Computed values

As3 Ba1 Li2 Mn2 (Cmc2₁); r2SCAN meta-GGA; net magnetization: 1.12 Bohr magnetons per atom
Be1 F4 Li1 Rb1 (Pna2₁); DD-r2SCANH with spin-orbit coupling; minimum direct energy gap less the fundamental gap with the dielectric-dependent hybrid DD-r²SCANH: 0.00 eV
Y4Pd3 (I-43d); r2SCAN meta-GGA; mass per unit volume: 6.65 g/cm^3; signed distance to the hull of all other phases (positive above): 55 meV per atom; cohesive energy (E_coh): 4.85 eV per atom; density of states at the Fermi energy: 0.53 per eV per atom
B8 beryllium selenide; diffusion Monte Carlo on cohesion (with LDA's fixed nodes, against r2SCAN); ΔE_coh (DMC − DFT): -0.17 eV per atom